DFT results

When Si-site Sn at the Si core of the 90° Lomer dislocation in carborundum (SiC) (F-43m) (Burgers vector 1/2⟨110⟩, line along ⟨110⟩, glide plane (001), core structure: 5/7 ring, one defect per 12.3 Å of line) is calculated with r2SCAN meta-GGA (remark: this method missed its lab check in Si; the crystal between the cell's cores is strongly sheared), the E_b to the dislocation (q = 0, E_b > 0 attractive) is 1.45 eV.